DFT results

HSE06 predicts that Mn₄WNb (P3̄m1, No. 164) (+1% (0001) biaxial strain) has a computed band gap of 0.0 eV.

PBEsol predicts that Tb₃TlRb₂S₆ (C2/m, No. 12) (1 GPa) has a computed band gap of 0.2 eV.

SevenNet-0 (machine-learned potential) predicts that Ba2HfOS3 (Immm) has a bulk modulus of 65 GPa.

MACE-MPA-0 (machine-learned potential) gives Bi₃La₆PSe₂ (C2/m, No. 12) a bulk modulus of 53 GPa.

r²SCAN predicts that CdRhH6 (R-3) has a formation energy of 0.3 eV/atom.

HSE03 gives SnZr₂S₂Se₄ (P3m1, No. 156) (lattice parameters set to Zr₂TiS₂Se₄ values) a computed smallest direct gap of 1.209 eV.

r²SCAN gives Cu₄YMg (F4̄3m, No. 216) a volume of 15 Å³/atom.

SG4 predicts that Pb₂SnMg₃As₃Sb₃ (Cm, No. 8) (lattice parameters set to Cd₃SnPb₂As₃Sb₃ values) has a computed band gap of 0.0 eV.

r2SCAN+SOC gives Ga₂CoHf (Cmcm, No. 63) (+2% (100) biaxial strain) a computed band gap of 0.0 eV.

rSCAN predicts that CuSbSeTe (R3̄m, No. 166) has an electron effective mass of 0.13 m_e.

r²SCAN predicts that Mg₇S₂Te₅ (R3m, No. 160) has a volume of 30 Å³/atom.

rev-vdW-DF2 predicts that Al₄NiCo₅Mo₂ (I4/mmm, No. 139) has a density of states within about 0.4 eV of the Fermi level of 0.662 states/eV per atom.